Computed values

crystal  symmetry  functional  remark  directionally averaged hole effective mass (harmonic mean) [m₀]
CuHg2AlS4  I-4  DFT-PBEsol  doubtful: the gap is so narrow that the bands may be inverted  0.144
tetragonal AlAuSe₂  P4₂/m  HLE16  -  0.980